Simulation summary

[PBEsol+D3] ordered Zn0.5Hg0.5Se (Cm, monoclinic) (remark: doubtful: the gap is so narrow that the bands may be crossed or inverted): calculated band gap = 0.08 eV
[HISS] Ti3In2 (R-3m), (10-11) surface, 3.9 Å film: calculated band gap = 0.00 eV
[HSE06 hybrid DFT] BaAlSnH, (11-20)-cut slab, ~11 Å thick, indexed on the ordered crystal's axes: calculated band gap = 0.62 eV
[r2SCAN meta-GGA] Sr3Au2In7 (C2/m): calculated band gap = 0.00 eV
[DFT-LDA] MnCoGe (Pnma), (010) surface, 3.7 Å film: calculated band gap = 0.00 eV
[DFT (PBEsol)] SrVZnF6 (P312), (11-20) surface, 5.4 Å film: calculated band gap = 0.70 eV
[HSE06 hybrid DFT] Ti4MoWSe2Te10 (Cm): calculated band gap = 0.00 eV
[r2SCAN meta-GGA] Cu4SnSiSe2Te4 (Cm, monoclinic): calculated band gap = 0.00 eV